First-principles data

Task: estimate the transition-state theory on rev-vdW-DF2//r²SCAN+rVV10 result for the reaction [C6H5N]H* + Ta(NMe2)5 → [C6H5N]Ta(NMe2)4* + HNMe2 (Ta(NMe2)5 = pentakis(dimethylamido)tantalum) at a full inhibitor layer of aniline (bound by aniline → C6H6N* + ½ H2; 1.9 per nm²), less one molecule per cell, on clean ruthenium (0001) surface (1.57 nm² surface unit cell, gas-phase pressure of 10 Pa) (remark: not checked against measurements; with estimated vibrations).
Answer: log10 of the net turnover frequency in s⁻¹ at 150 °C, neglecting competing reactions -7.0, log10 of the net turnover frequency in s⁻¹ at 250 °C, neglecting competing reactions -7.0 and log10 of the net turnover frequency in s⁻¹ at 350 °C, neglecting competing reactions -7.0

Q: What does transition-state theory on rev-vdW-DF2//r²SCAN+rVV10 give for the reaction Hf(NMe2)4 → Hf(NMe2)3* + NMe2* (Hf(NMe2)4 = tetrakis(dimethylamido)hafnium) at a full inhibitor layer of (dimethylamino)trimethylsilane (bound by SiMe3(NMe2) → SiC5H14N* + ½ H2; 2.0 per nm²), less one molecule per cell, on clean cobalt (0001) surface (1.47 nm² surface unit cell, gas-phase pressure of 10 Pa) (remark: not checked against measurements; an unconfirmed saddle; the inhibitors move aside, over an unknown barrier; the product can fall back, so it assumes a further step that takes 1 s; with estimated vibrations)?
A: The log10 of the net turnover frequency in s⁻¹ at 150 °C, neglecting competing reactions is -1.1, the log10 of the net turnover frequency in s⁻¹ at 250 °C, neglecting competing reactions is -4.4 and the log10 of the net turnover frequency in s⁻¹ at 350 °C, neglecting competing reactions is -6.6.